| compound | case | method | remark | lower end of the band's harmonic frequency range [cm-1] | highest harmonic normal-mode frequency within the band [cm-1] |
|---|---|---|---|---|---|
| fully OH-passivated Si(111) (one group on each first-layer atom) | band of the torsion of OH bonded to Si (mixed with the motion of the slab's own bonds; 6 modes per cell), 1.2 nm² per periodic cell | r2SCAN+rVV10 | an idealized termination | 313 | 332 |